DFT results

r²SCAN gives an O vacancy with 2 H atoms added near the interface between Al2O3 and cation-terminated In0.5Ga0.5As(001) (0.1 Å below interface 1 on the In0.5Ga0.5As side, top Al2O3/cation-terminated In0.5Ga0.5As(001) interface) (remark: one site in one model; this method missed its lab check) a bond length O-H (q = +2) of 0.971 Å, a harmonic ν(O-H) at charge state +2 of 3622 cm^-1, a fundamental O-H stretch frequency (anharmonic), charge state +2 of 3417 cm^-1, a harmonic O–²H stretching frequency, charge state +2 of 2637 cm^-1 and an anharmonic O–D stretching-mode wavenumber (q = +2) of 2528 cm^-1.

r²SCAN gives an O dangling bond (backed by one Ge) with added H near the interface of GeO2 on Ge(110) (1.6 Å into the amorphous GeO2 from interface 1) (remark: one site in one model; this method missed its lab check) a bond length O-H (q = 0) of 0.982 Å, a harmonic ν(O-H) at charge state 0 of 3349 cm^-1, a fundamental O-H stretch frequency (anharmonic), charge state 0 of 3045 cm^-1, a harmonic O–²H stretching frequency, charge state 0 of 2438 cm^-1 and an anharmonic O–D stretching-mode wavenumber (q = 0) of 2278 cm^-1.

r²SCAN+rVV10 predicts that an O dangling bond (back-bonded to two Hf atoms) with added H near the amorphous HfO2/monolayer MoS2 interface (within non-crystalline HfO2, 1.4 Å from interface no. 2) (remark: one site in one model; this method missed its lab check) has a bond length O-H (q = 0) of 0.965 Å, a harmonic ν(O-H) at charge state 0 of 3764 cm^-1, a fundamental O-H stretch frequency (anharmonic), charge state 0 of 3587 cm^-1, a harmonic O–²H stretching frequency, charge state 0 of 2740 cm^-1 and an anharmonic O–D stretching-mode wavenumber (q = 0) of 2646 cm^-1.

r²SCAN predicts that interstitial H in amorphous Sn-Zn oxide (Sn:Zn = 1:1) (charge 0, as a hydroxyl whose O is bonded to Sn at 2.15 Å, Zn at 2.15 Å, with the next O 2.29 Å from H) (remark: a learned potential made the glass) has an O-H bond length of 0.969 Å and a Bader atomic charge of H of 0.57 e.

r²SCAN gives C substituting for O together with added H near the amorphous SiO2/amorphous InGaZnO4 interface (structural model 2) (within non-crystalline InGaZnO4, 3.4 Å from interface no. 2) (remark: one site in one model; the passivant doesn't stay bonded at the defect; this method missed its lab check) a bond length O-H (q = +7) of 0.978 Å, a harmonic ν(O-H) at charge state +7 of 3466 cm^-1, a fundamental O-H stretch frequency (anharmonic), charge state +7 of 3207 cm^-1, a harmonic O–²H stretching frequency, charge state +7 of 2523 cm^-1 and an anharmonic O–D stretching-mode wavenumber (q = +7) of 2387 cm^-1.